First-principles data

CoRu (Pmma); r²SCAN; single-axis rms displacement u_rms (Co, 298 K): 0.064 angstrom; single-axis rms displacement u_rms (Ru, 298 K): 0.056 angstrom
Zn2Ba2Sb2O (P6_3/mmc, No. 194); r²SCAN+rVV10; single-axis rms displacement u_rms (Ba, 298 K): 0.098 angstrom; single-axis rms displacement u_rms (Zn, 298 K): 0.100 angstrom; single-axis rms displacement u_rms (Sb, 298 K): 0.090 angstrom; single-axis rms displacement u_rms (O, 298 K): 0.098 angstrom
Ba3ZnRu2O9 (P63/mmc); r²SCAN; single-axis rms displacement u_rms (Ba, 298 K): 0.084 angstrom; single-axis rms displacement u_rms (Zn, 298 K): 0.076 angstrom; single-axis rms displacement u_rms (Ru, 298 K): 0.061 angstrom; single-axis rms displacement u_rms (O, 298 K): 0.092 angstrom
La2Ni2O5 (P42/m); r²SCAN+U; single-axis rms displacement u_rms (La, 298 K): 0.067 angstrom; single-axis rms displacement u_rms (Ni, 298 K): 0.063 angstrom; single-axis rms displacement u_rms (O, 298 K): 0.075 angstrom
gallium rhodium oxide GaRhO3 (R-3, No. 148); r²SCAN; single-axis rms displacement u_rms (Ga, 298 K): 0.061 angstrom; single-axis rms displacement u_rms (Rh, 298 K): 0.049 angstrom; single-axis rms displacement u_rms (O, 298 K): 0.066 angstrom
Ca2ScWO6 (P21/c); r²SCAN+U; single-axis rms displacement u_rms (Ca, 298 K): 0.085 angstrom; single-axis rms displacement u_rms (Sc, 298 K): 0.062 angstrom; single-axis rms displacement u_rms (W, 298 K): 0.053 angstrom; single-axis rms displacement u_rms (O, 298 K): 0.083 angstrom
silver zinc fluoride AgZnF4 (P2_1/c, No. 14); r²SCAN; single-axis rms displacement u_rms (Ag, 298 K): 0.103 angstrom; single-axis rms displacement u_rms (Zn, 298 K): 0.096 angstrom; single-axis rms displacement u_rms (F, 298 K): 0.129 angstrom
antimony(V) fluoride (C2/c, No. 15); r²SCAN+rVV10; single-axis rms displacement u_rms (Sb, 298 K): 0.110 angstrom; single-axis rms displacement u_rms (F, 298 K): 0.146 angstrom
BiCr3B4O12 (R32, No. 155); r²SCAN+U; single-axis rms displacement u_rms (Bi, 298 K): 0.074 angstrom; single-axis rms displacement u_rms (Cr, 298 K): 0.057 angstrom; single-axis rms displacement u_rms (B, 298 K): 0.068 angstrom; single-axis rms displacement u_rms (O, 298 K): 0.080 angstrom
magnesium mercury telluride MgHgTe2 (I-42d, No. 122); r²SCAN+rVV10; single-axis rms displacement u_rms (Mg, 298 K): 0.150 angstrom; single-axis rms displacement u_rms (Hg, 298 K): 0.190 angstrom; single-axis rms displacement u_rms (Te, 298 K): 0.141 angstrom
Ba2SiSe4 (P2_1/m, No. 11); r²SCAN+rVV10; single-axis rms displacement u_rms (Ba, 298 K): 0.123 angstrom; single-axis rms displacement u_rms (Si, 298 K): 0.106 angstrom; single-axis rms displacement u_rms (Se, 298 K): 0.124 angstrom
cesium tetrachloroplatinate(II) (P4/mmm, No. 123); r²SCAN+rVV10; single-axis rms displacement u_rms (Cs, 298 K): 0.177 angstrom; single-axis rms displacement u_rms (Pt, 298 K): 0.144 angstrom; single-axis rms displacement u_rms (Cl, 298 K): 0.169 angstrom